Computed values

Pd7AgP2 (palladium silver phosphide) (I4/mmm) was studied in r2SCAN, where its Pd 4d projected DOS at the Fermi level (states/eV per Pd atom) equals 0.34, its Ag 4d projected DOS at the Fermi level (states/eV per Ag atom) equals 0.12 and its P 3p projected DOS at the Fermi level (states/eV per P atom) equals 0.57.
CsCaUBr6 (cesium calcium uranium bromide) (P-31c) was studied in r2SCAN+U, where its n-type DOS effective mass equals 9.4 m0, its effective density of states for electrons at T = 300 K equals 7.2e+20 per cm³, its energy separation to the next conduction band of the same spin equals 0.00 eV, its ΔE from CBM to opposite-spin CBM equals 0.51 eV, its hole density-of-states effective mass equals 29 m0 and its Nv at 300 K equals 3.9e+21 per cm³.
the Ta-Ru compound Ta3Ru5 (Pbam) was studied in r2SCAN, where its average Bader volume of Ta equals 12.6 Å3 and its average Bader volume of Ru equals 16.8 Å3.
Sc8CP3S3 (R-3m) was studied in r2SCAN, where its mean imaginary part of the interband dielectric function from 800 to 2500 nm equals 10.
Within r2SCAN+rVV10, AgSnAsTe3 (P21/m) is found to have a mean atomic volume of 28.2 Å³ per atom.
Cs8HBr4Cl3 (R-3m) was studied in r2SCAN, where its Eg (r2SCAN, no SOC) equals 3.55 eV.
the Zr-Ta-Ir compound ZrTa4Ir5 (P4/mmm) was studied in r2SCAN, where its CIELAB lightness L* equals 76, its CIELAB red-green coordinate a* equals -3, its CIELAB b* equals -5 and its CIELAB chroma C* equals 5.
the La-Pt-Au compound La2PtAu (P21/m) was studied in r2SCAN, where its La 5d orbital occupancy per atom equals 2.1, its EF-referenced center of mass of the occupied La 5d partial DOS equals -2.42 eV, its La 4f orbital occupancy per atom equals 0.2, its EF-referenced center of mass of the occupied La 4f partial DOS equals -2.39 eV, its Pt 5d orbital occupancy per atom equals 8.9 and its EF-referenced center of mass of the occupied Pt 5d partial DOS equals -3.30 eV.